Sr2Pd7ZnP3 (space group I-4m2), neutral zinc-site vacancy (VZn), Zn-rich conditions by r2SCAN meta-GGA -> E_f 2.43 eV
ErCu4Be(10-11) surface (space group R3m) by r2SCAN meta-GGA -> surface energy σ 1.71 J m-2
Zr4N (space group Pm-3m), treated as non-magnetic by r2SCAN meta-GGA -> volume 19.0 A^3/atom
Bi4ZnO9 (space group P2/c), neutral oxygen-site vacancy (VO) by r2SCAN meta-GGA -> M_tot(with vacancy) − M_tot(pristine) 0.00 μ_B